Simulation summary

## cyclo[CH(CH$_3$)CH$_2$CH$_2$CH$_2$CH$_2$CH$_2$]* + * → cyclo[C(CH$_3$)CH$_2$CH$_2$CH$_2$CH$_2$CH$_2$]* + H* over Mo(110)
rev-vdW-DF2 results
remark: not checked against measurements
ΔE$_r$ (each adsorbed species calculated separately): -0.05 eV